Computed values

HfZr4N6 (space group C2/m) by GGA-PBEsol → theoretical density 7.56 g/cm³, energy above the convex hull of competing phases 23 meV per atom, total DOS at the Fermi energy 0.23 per eV per atom
ZrSiSe (space group P4/nmm) by r²SCAN → theoretical density 5.84 g/cm³, energy above the convex hull of competing phases -87 meV per atom, cohesive energy (E_coh) 5.50 eV atom⁻¹, total DOS at the Fermi energy 0.08 per eV per atom; vs lab value: density = 5.98 g/cm³ (tetragonal, X-ray density)
cubic perovskite CsAuCl3 by r²SCAN → theoretical density 5.32 g/cm³, energy above the convex hull of competing phases 63 meV per atom, cohesive energy (E_coh) 2.81 eV atom⁻¹, total DOS at the Fermi energy 0.19 per eV per atom
ZrSiS (space group P4/nmm) by r²SCAN+rVV10 → theoretical density 4.94 g/cm³, energy above the convex hull of competing phases -118 meV per atom, cohesive energy (E_coh) 6.02 eV atom⁻¹, total DOS at the Fermi energy 0.12 per eV per atom; vs lab value: density = 4.91 g/cm³ (tetragonal, directly measured density)
Sr3Ir2Sn2 (space group Pbcm) by r²SCAN → theoretical density 7.78 g/cm³, energy above the convex hull of competing phases 14 meV per atom, cohesive energy (E_coh) 4.35 eV atom⁻¹, total DOS at the Fermi energy 0.38 per eV per atom
KSnAs (space group P63mc) by r²SCAN+rVV10 → theoretical density 4.16 g/cm³, energy above the convex hull of competing phases -36 meV per atom, cohesive energy (E_coh) 2.99 eV atom⁻¹
ReOs (space group P-6m2) by r²SCAN → theoretical density 21.82 g/cm³, energy above the convex hull of competing phases 12 meV per atom, cohesive energy (E_coh) 7.92 eV atom⁻¹, total DOS at the Fermi energy 0.61 per eV per atom
InAsTe2 (space group R3m) by r²SCAN+rVV10 → theoretical density 6.38 g/cm³, energy above the convex hull of competing phases 210 meV per atom, cohesive energy (E_coh) 2.73 eV atom⁻¹, total DOS at the Fermi energy 0.16 per eV per atom
ScGa7N8 (space group Cm) by r²SCAN+rVV10 → theoretical density 5.74 g/cm³, energy above the convex hull of competing phases 75 meV per atom, cohesive energy (E_coh) 4.82 eV atom⁻¹
Nb5Si2As (space group I4/mcm) by r²SCAN+rVV10 → theoretical density 7.67 g/cm³, energy above the convex hull of competing phases 1 meV per atom, cohesive energy (E_coh) 6.55 eV atom⁻¹, total DOS at the Fermi energy 0.50 per eV per atom
2H-YCuO2 (space group P63/mmc) by r²SCAN+U+rVV10 → theoretical density 5.03 g/cm³, energy above the convex hull of competing phases 25 meV per atom
CaIr2P2 (space group P3221) by r²SCAN → theoretical density 9.07 g/cm³, energy above the convex hull of competing phases -28 meV per atom, cohesive energy (E_coh) 5.64 eV atom⁻¹
ReGa3 (space group P42/mnm) by r²SCAN → theoretical density 8.92 g/cm³, energy above the convex hull of competing phases 42 meV per atom, cohesive energy (E_coh) 4.11 eV atom⁻¹, total DOS at the Fermi energy 0.53 per eV per atom
NaTaN2 (space group R-3m) by r²SCAN → theoretical density 8.11 g/cm³, energy above the convex hull of competing phases -171 meV per atom, cohesive energy (E_coh) 5.76 eV atom⁻¹
Tl3NbO4 (space group P63) by r²SCAN → theoretical density 6.53 g/cm³, energy above the convex hull of competing phases 23 meV per atom, cohesive energy (E_coh) 4.71 eV atom⁻¹
Cs2S3 (space group Cmc21) by r²SCAN+rVV10 → theoretical density 3.60 g/cm³, energy above the convex hull of competing phases -39 meV per atom, cohesive energy (E_coh) 3.16 eV atom⁻¹; vs lab value: density = 3.47 g/cm³
Ni3IrSi4 (space group P21/m) by r²SCAN → theoretical density 7.93 g/cm³, energy above the convex hull of competing phases 7 meV per atom, cohesive energy (E_coh) 5.52 eV atom⁻¹, total DOS at the Fermi energy 0.27 per eV per atom
Ti5InAl4 (space group P4/mmm) by r²SCAN → theoretical density 4.61 g/cm³, energy above the convex hull of competing phases 6 meV per atom, cohesive energy (E_coh) 4.42 eV atom⁻¹, total DOS at the Fermi energy 0.79 per eV per atom
Sc2Ir2O7 (space group Fd-3m) by r²SCAN → theoretical density 8.14 g/cm³, energy above the convex hull of competing phases 87 meV per atom, cohesive energy (E_coh) 6.02 eV atom⁻¹, total DOS at the Fermi energy 0.23 per eV per atom
NaInW2O8 (space group P2/c) by r²SCAN+rVV10 → theoretical density 7.22 g/cm³, energy above the convex hull of competing phases -40 meV per atom, cohesive energy (E_coh) 5.90 eV atom⁻¹; vs lab value: density = 7.01 g/cm³ (single crystal)
Co3Pt2Ga8 (space group Cmmm) by GGA-PBEsol → theoretical density 9.73 g/cm³, energy above the convex hull of competing phases 41 meV per atom, total DOS at the Fermi energy 0.31 per eV per atom
Zr5GaSn3 (space group P63/mcm) by r²SCAN → theoretical density 7.59 g/cm³, energy above the convex hull of competing phases -62 meV per atom, cohesive energy (E_coh) 5.29 eV atom⁻¹, total DOS at the Fermi energy 0.62 per eV per atom
spiroffite-type Co2Te3O8 by r²SCAN → theoretical density 5.54 g/cm³, energy above the convex hull of competing phases 7 meV per atom, cohesive energy (E_coh) 4.13 eV atom⁻¹
NaAgTe (space group Pnma) by r²SCAN+rVV10 → theoretical density 5.80 g/cm³, energy above the convex hull of competing phases -31 meV per atom, cohesive energy (E_coh) 2.90 eV atom⁻¹